{"formula": "W3VS6Se2", "sg": "Imm2", "case": "neutral antisite S on the Se sublattice, 24-site supercell, all Δμ = 0 relative to the elemental phases", "xc": "HSE06+D3(BJ)", "remark": "doubtful: it includes the strain energy of another functional's geometry", "formation energy [eV]": -0.50}
{"formula": "Mg7In", "sg": "C2/m", "case": "neutral missing In atom, In-rich limit, 32-atom supercell", "xc": "r²SCAN+SOC", "remark": "doubtful: it includes the strain energy of another functional's geometry", "formation energy [eV]": 1.52}